Calculated properties

With ωB97M-V//PBE0-D3(BJ), we obtain for the gas-phase reaction Ge(MeCp)2 → Ge(MeCp) + MeCp (remark: not checked against measurements) a bond dissociation energy at 298 K (as an enthalpy) of 259.5 kJ/mol, a ΔG (298 K, 1 bar) of 201 kJ/mol, a ΔG (500 K, 1 bar) of 159 kJ/mol and a ΔG (700 K, 1 bar) of 118 kJ/mol.
Calculations on C2H2(ads) on nitrogen-terminated ε-TaN(10-11) with optB88-vdW//rev-vdW-DF2 (remark: the same calculation in rev-vdW-DF2 missed its lab check) yield an adsorbate binding energy (negative = attractive) of -3.60 eV and a formation energy referenced to gas-phase CH4 and H2 of 0.83 eV.
With DFT-LDA, we obtain for wurtzite AlN with Hf on 6.25% of the cation sites and compensating vacancies on 2.08% of the cation sites ((0001) film at +3% biaxial strain, one quasi-random Al44Hf3N48 cell) (remark: the same calculation in r2SCAN+rVV10 missed its lab check) an ion-clamped dielectric constant perpendicular to c of 4.76 and an ε∞ (E ∥ c) of 4.99.
With PBEsol on HSE06 geometries, we obtain for substitutional zinc (Zn_Si) in diamond cubic Si (charge -1, spin 1/2, about Cs symmetry, nucleus: Si with 4 Si at 2.35 to 2.36 Å, 3.8 Å from the atom with the most spin) (remark: the isotropic part lacks core polarization) a ²⁹Si isotropic hf coupling (Axx + Ayy + Azz)/3 of -11.4 MHz and an axial component b of the ²⁹Si hyperfine tensor (A∥ = a + 2b) of -3.74 MHz.